DFT results

| compound | space group | case | method | remark | result |
|---|---|---|---|---|---|
| RuTi₄(112̄0) slab | R3̄m | 6.6 Å film | PET-OMat-S (machine-learned potential) | - | surface energy 1.90 J/m² |
| Sn₂SrRb₂Se₄(010) slab | C2/m | 8.4 Å film | HSE12s | - | ionization energy 4.35 eV |
| Na2AgCl3 | I4/mmm | - | AM05 | - | lowest optical phonon at the zone centre (negative if imaginary) 38.88 cm⁻¹ |
| Al₄GaPAs₄(010) slab | Imm2 | 10.0 Å film | r²SCAN+D3(BJ) | doubtful: it includes the strain energy of another functional's geometry | surface energy 1.02 J/m² |
| Cd₄MgS₂Te₃(112̄0) slab | R3m | 6.6 Å film | HSE06 | - | ionization energy 6.04 eV |
| Sc4IrCuAuIn | P2/m | - | LDA | - | density of states within about 0.4 eV of the Fermi level 0.672 states/eV per atom |
| Zn₄IrY | F4̄3m | neutral Zn(Ir) defect, 24-atom cell, from the pure elements | rev-vdW-DF2 | doubtful: it includes the strain energy of another functional's geometry | formation energy 2.64 eV |
| ScSb₃S₆ | P2₁/m | P(S) defect (site 4 of 6), 1 in 24 | r²SCAN-L | - | computed widest gap near the Fermi level 0.785 eV; computed gap between filled and empty levels 0.000 eV |